Computed values

## rhombohedral Cd4HgSeTe4 in R3m
Stillinger-Weber (force field) results
elastic constant C44: 18.28 GPa
Poisson's ratio (Hill average): 0.303
longitudinal speed of sound in a polycrystal: 3.365 km/s
transverse speed of sound in a polycrystal: 1.789 km/s
elastic Debye temperature: 186.3 K

## BaPdAlIn in R3m
PET-MAD-S 1.6 (machine-learned potential) results
elastic constant C44: 20.14 GPa
Poisson's ratio (Hill average): 0.316
longitudinal speed of sound in a polycrystal: 3.693 km/s
transverse speed of sound in a polycrystal: 1.917 km/s
elastic Debye temperature: 212.8 K

## tetragonal MgSc3Co2 in P4/mmm
HSE06 hybrid DFT results
elastic constant C44: 64.33 GPa
largest spin moment on one atom: 1.609 μB
Poisson's ratio (Hill average): 0.190
longitudinal speed of sound in a polycrystal: 5.845 km/s
transverse speed of sound in a polycrystal: 3.615 km/s
elastic Debye temperature: 445.2 K

## rhombohedral Pd3Si2 in R-3m
SevenNet-l3i5 (machine-learned potential) results
elastic constant C44: 34.54 GPa
Poisson's ratio (Hill average): 0.400
longitudinal speed of sound in a polycrystal: 4.441 km/s
transverse speed of sound in a polycrystal: 1.813 km/s
elastic Debye temperature: 248.8 K

## trigonal Al3P2As in P3m1
GFN1-xTB (tight binding) results
elastic constant C44: 29.73 GPa
Poisson's ratio (Hill average): 0.287
Vickers hardness (empirical estimate): 5.200 GPa
longitudinal speed of sound in a polycrystal: 6.407 km/s
transverse speed of sound in a polycrystal: 3.501 km/s
elastic Debye temperature: 418.3 K

## tetragonal Cs2AgCl7 in I4/mmm
MACE-MPA-0 (machine-learned potential) results
elastic constant C44: 1.96 GPa
Poisson's ratio (Hill average): 0.310

## cubic MgRuIrSn in F-43m
DFT (PBEsol) results
elastic constant C44: 116.3 GPa
Drude plasma energy (mean over directions): 5.815 eV
resistivity times mean free path, ρλ (mean over directions): 11.87 10⁻¹⁶ Ω m²
Poisson's ratio (Hill average): 0.273
longitudinal speed of sound in a polycrystal: 5.229 km/s
transverse speed of sound in a polycrystal: 2.921 km/s

## SrAu in R-3m
PET-MAD-S 1.6 (machine-learned potential) results
elastic constant C44: 13.17 GPa
Poisson's ratio (Hill average): 0.312
longitudinal speed of sound in a polycrystal: 2.840 km/s
transverse speed of sound in a polycrystal: 1.485 km/s
elastic Debye temperature: 148.9 K

## rhombohedral KLaSSe in R3m
PET-OMat-S (machine-learned potential) results
elastic constant C44: 17.96 GPa
Poisson's ratio (Hill average): 0.252
longitudinal speed of sound in a polycrystal: 3.964 km/s
transverse speed of sound in a polycrystal: 2.284 km/s
elastic Debye temperature: 240.0 K

## trigonal RbSrBiBr6 in P312
PET-OMAD-S (machine-learned potential) results
elastic constant C44: 4.14 GPa
Poisson's ratio (Hill average): 0.339
longitudinal speed of sound in a polycrystal: 1.938 km/s
transverse speed of sound in a polycrystal: 0.956 km/s
elastic Debye temperature: 93.03 K

## rhombohedral SrCdAsI in R-3m
PET-OMat-S+D3(BJ) (machine-learned potential) results
elastic constant C44: 8.97 GPa
Poisson's ratio (Hill average): 0.266

## tetragonal YSc5Al4 in P4/mmm
DFT (PBEsol) results
elastic constant C44: 74.97 GPa
Poisson's ratio (Hill average): 0.268
longitudinal speed of sound in a polycrystal: 5.955 km/s
transverse speed of sound in a polycrystal: 3.353 km/s
elastic Debye temperature: 405.9 K

## cubic LiCdIrH6 in F-43m
BLYP+D3(BJ)+SOC results
elastic constant C44: 24.45 GPa
Poisson's ratio (Hill average): 0.339
longitudinal speed of sound in a polycrystal: 3.796 km/s
transverse speed of sound in a polycrystal: 1.872 km/s
elastic Debye temperature: 308.4 K

## Ti3Rh in Fm-3m
HSE06 hybrid DFT results
remark: not the ground state
elastic constant C44: 64.67 GPa
largest spin moment on one atom: 1.586 μB
Poisson's ratio (Hill average): 0.289
longitudinal speed of sound in a polycrystal: 6.296 km/s
transverse speed of sound in a polycrystal: 3.432 km/s
elastic Debye temperature: 455.2 K

## trigonal CaMg2AsBi in P3m1
PET-MAD-S 1.6 (machine-learned potential) results
elastic constant C44: 32.12 GPa
Poisson's ratio (Hill average): 0.232
longitudinal speed of sound in a polycrystal: 4.139 km/s
transverse speed of sound in a polycrystal: 2.444 km/s
elastic Debye temperature: 270.1 K

## Rb2ZrCl4Br2 in I4/m
PET-OMat-S+D3(BJ) (machine-learned potential) results
elastic constant C44: 6.25 GPa
Poisson's ratio (Hill average): 0.312
longitudinal speed of sound in a polycrystal: 2.494 km/s
transverse speed of sound in a polycrystal: 1.304 km/s
elastic Debye temperature: 138.3 K

## tetragonal Ga2AlBAs4 in P-42m
GFN1-xTB (tight binding) results
elastic constant C44: 42.72 GPa
Poisson's ratio (Hill average): 0.291
Vickers hardness (empirical estimate): 5.302 GPa
longitudinal speed of sound in a polycrystal: 4.953 km/s
transverse speed of sound in a polycrystal: 2.688 km/s
elastic Debye temperature: 326.9 K

## tetragonal Y3Fe2Zn in P4/mmm
MACE-MPA-0 (machine-learned potential) results
remark: doubtful: it relaxed to a cell whose proportions differ from the given one's by over 8%
elastic constant C44: 31.26 GPa
Poisson's ratio (Hill average): 0.225
longitudinal speed of sound in a polycrystal: 3.969 km/s
transverse speed of sound in a polycrystal: 2.364 km/s
elastic Debye temperature: 281.9 K

## hexagonal TiNb5N6 in P-62m
PET-OMat-S (machine-learned potential) results
elastic constant C44: 150.0 GPa
Poisson's ratio (Hill average): 0.276
longitudinal speed of sound in a polycrystal: 8.264 km/s
transverse speed of sound in a polycrystal: 4.595 km/s
elastic Debye temperature: 690.8 K

## tetragonal Y2HfO3 in I4/mmm
MACE-MPA-0 (machine-learned potential) results
elastic constant C44: 40.66 GPa
Poisson's ratio (Hill average): 0.373

## tetragonal AgAlSnS4 in I-4
PET-OMat-S+D3(BJ) (machine-learned potential) results
elastic constant C44: 22.82 GPa
Poisson's ratio (Hill average): 0.310
longitudinal speed of sound in a polycrystal: 3.792 km/s
transverse speed of sound in a polycrystal: 1.990 km/s
elastic Debye temperature: 232.5 K

## trigonal LiTlS in P3m1
PET-OMat-S (machine-learned potential) results
elastic constant C44: 1.05 GPa
Poisson's ratio (Hill average): 0.344
longitudinal speed of sound in a polycrystal: 2.056 km/s
transverse speed of sound in a polycrystal: 1.003 km/s
elastic Debye temperature: 114.0 K

## tetragonal Hf5W in P4/mmm
PET-OMat-S (machine-learned potential) results
elastic constant C44: 33.61 GPa
Poisson's ratio (Hill average): 0.363
longitudinal speed of sound in a polycrystal: 3.137 km/s
transverse speed of sound in a polycrystal: 1.455 km/s
elastic Debye temperature: 175.8 K

## Sr3In2O5Se in P4/mmm
SevenNet-0 (machine-learned potential) results
elastic constant C44: 6.97 GPa
Poisson's ratio (Hill average): 0.401
longitudinal speed of sound in a polycrystal: 4.088 km/s
transverse speed of sound in a polycrystal: 1.665 km/s
elastic Debye temperature: 213.8 K

## ScPt2Sn in I4/mmm
DFT (PBEsol) results
elastic constant C44: 60.03 GPa
Drude plasma energy (mean over directions): 5.570 eV
Drude plasma energy (in the basal plane): 5.335 eV
Drude plasma energy (along c): 6.012 eV
resistivity times mean free path, ρλ (mean over directions): 10.74 10⁻¹⁶ Ω m²
resistivity times mean free path, ρλ (in the basal plane): 11.39 10⁻¹⁶ Ω m²

## 4H-SiC in P63mc, pressurized to 7.5 GPa
PET-OMAD-S (machine-learned potential) results
elastic constant C44: 149.4 GPa
Poisson's ratio (Hill average): 0.202
longitudinal speed of sound in a polycrystal: 12.06 km/s
transverse speed of sound in a polycrystal: 7.370 km/s
elastic Debye temperature: 1124 K
expt.: SiC (4H, P63mc) at ambient pressure: Poisson's ratio 0.14, longitudinal speed of sound 13.5 km/s, Debye temperature 1300 K (300 K); SiC (hexagonal (4H, 6H), P63mc) at ambient pressure: C44 169 GPa (single crystal, one value given for both 4H and 6H); SiC (phase not stated) at ambient pressure: transverse speed of sound 7220 m/s (ceramic, sintered, high density plate, ultrasound)

## tetragonal LaRu2SiAs in I4mm
PET-MAD-S 1.6 (machine-learned potential) results
elastic constant C44: 59.59 GPa
Poisson's ratio (Hill average): 0.273
longitudinal speed of sound in a polycrystal: 4.673 km/s
transverse speed of sound in a polycrystal: 2.613 km/s
elastic Debye temperature: 329.3 K

## cubic BaSrAuP in F-43m
HSE06 hybrid DFT results
elastic constant C44: 16.87 GPa
Poisson's ratio (Hill average): 0.267
longitudinal speed of sound in a polycrystal: 3.374 km/s
transverse speed of sound in a polycrystal: 1.903 km/s
elastic Debye temperature: 205.8 K

## cubic NiIr3 in Pm-3m
DFT-LDA results
elastic constant C44: 202.4 GPa
largest spin moment on one atom: 0.518 μB
Poisson's ratio (Hill average): 0.294
longitudinal speed of sound in a polycrystal: 5.401 km/s
transverse speed of sound in a polycrystal: 2.915 km/s
elastic Debye temperature: 409.9 K

## hexagonal Hg3S2Se in P63mc
PET-MAD-S 1.6 (machine-learned potential) results
elastic constant C44: 11.66 GPa
Poisson's ratio (Hill average): 0.377
longitudinal speed of sound in a polycrystal: 3.034 km/s
transverse speed of sound in a polycrystal: 1.350 km/s
elastic Debye temperature: 150.5 K

## WC-type TaN
PET-OMAD-S (machine-learned potential) results
elastic constant C44: 186.5 GPa
highest zone-centre vibration of the computed cell: 544.0 cm⁻¹
Poisson's ratio (Hill average): 0.237
longitudinal speed of sound in a polycrystal: 6.179 km/s
transverse speed of sound in a polycrystal: 3.627 km/s
elastic Debye temperature: 544.4 K

## tetragonal Ba4AsBiO in I4mm
PET-OMAD-S (machine-learned potential) results
elastic constant C44: 14.51 GPa
Poisson's ratio (Hill average): 0.295
longitudinal speed of sound in a polycrystal: 3.020 km/s
transverse speed of sound in a polycrystal: 1.629 km/s
elastic Debye temperature: 166.0 K